compound	symmetry	theory	result	experimental value
TiTa3Re4	R-3m	r²SCAN	density 17.43 g/cm³; energy above competing phases -1 meV/atom; cohesive energy 7.85 eV/atom; states at Fermi level 0.55 per eV per atom	-
I₆PbTi	P3̄m1	r²SCAN+rVV10	density 4.74 g/cm³; energy above competing phases 18 meV/atom; cohesive energy 2.88 eV/atom	-
Ag₂₀Bi₃F₃₂Rh	I4̄2m	r²SCAN	density 7.12 g/cm³; energy above competing phases 43 meV/atom; cohesive energy 3.23 eV/atom	-
Sr4Bi2Se	I-42d	r²SCAN	density 5.68 g/cm³; energy above competing phases 33 meV/atom; cohesive energy 3.48 eV/atom	-
InP3N6	I-42d	r²SCAN	density 4.14 g/cm³; cohesive energy 4.58 eV/atom	-
PrVO₄ (praseodymium vanadate)	I4₁/amd	r²SCAN	density 4.78 g/cm³; energy above competing phases -257 meV/atom	density = 4820 kg/m³
Co₄Si₄Zr₃	I4/mmm	LDA	density 6.89 g/cm³; energy above competing phases 22 meV/atom; states at Fermi level 0.64 per eV per atom	-
LaSi2	P4332	r²SCAN	density 4.86 g/cm³; energy above competing phases 205 meV/atom; cohesive energy 4.92 eV/atom; states at Fermi level 0.80 per eV per atom	LaSi2 (tetragonal, ThSi2 type, I41/amd): density = 5 g/cm³
CaGe2O5	P-1	r²SCAN	density 4.83 g/cm³; energy above competing phases 6 meV/atom; cohesive energy 5.26 eV/atom	CaGe2O5 (phase not stated): density = 4.86 g/cm³
O₃Sr₂Zn	Immm	r²SCAN	density 5.35 g/cm³; energy above competing phases 90 meV/atom; cohesive energy 4.70 eV/atom	-
NaSi (sodium monosilicide)	P4₂/nmc	r²SCAN+rVV10	density 1.82 g/cm³; cohesive energy 3.02 eV/atom	-
Mn9Cu2Al5	P4mm	r²SCAN	density 5.87 g/cm³; energy above competing phases 27 meV/atom; cohesive energy 3.65 eV/atom; states at Fermi level 0.50 per eV per atom	-
SmThGe2	Cmcm	PBEsol	density 8.61 g/cm³; states at Fermi level 0.40 per eV per atom	-
N₁₁Nb₄Ta₈	R3̄m	r²SCAN	density 12.80 g/cm³; energy above competing phases 54 meV/atom; cohesive energy 7.44 eV/atom; states at Fermi level 0.11 per eV per atom	-
C₄Mo₂Rh₃Ti₂V	P6₃/mmc	r²SCAN	density 8.40 g/cm³; energy above competing phases 112 meV/atom; cohesive energy 6.47 eV/atom; states at Fermi level 0.55 per eV per atom	-
AlGe₂LiP₄	Pc	r²SCAN	density 3.10 g/cm³; cohesive energy 3.66 eV/atom	-